rhombohedral Sc3Ni7B2 (scandium nickel boride) [R-3m] by r²SCAN => nearest neighbours (Ni–B) 2.01 Å, nearest neighbours (Ni–Ni) 2.44 Å, nearest neighbours (Sc–B) 2.83 Å, nearest neighbours (Sc–Ni) 2.83 Å
hexagonal intermetallic ZrRuGa [P-62m] by r²SCAN => nearest neighbours (Ru–Ga) 2.58 Å, nearest neighbours (Zr–Ru) 2.78 Å
orthorhombic intermetallic K3HgPb4 [Pmmn] by r²SCAN => nearest neighbours (Hg–Pb) 3.03 Å, nearest neighbours (K–Hg) 3.39 Å
cubic K2UTiO6 (potassium uranium titanium oxide) [Fm-3m] by r²SCAN => nearest neighbours (Ti–O) 1.98 Å, nearest neighbours (U–O) 2.09 Å, nearest neighbours (K–O) 2.88 Å